- gamma-trititanium pentoxide, Se_O (site 1 of 3), on 1 of 20 sublattice sites: DFT (r2SCAN) lattice parameter a 10.07 angstrom, lattice constant b 5.180 angstrom, cell length c 7.390 angstrom, mean distance between the dopant and its 4 nearest neighbours 2.418 angstrom, atomic volume change ΔΩ/Ω_0 4.865 %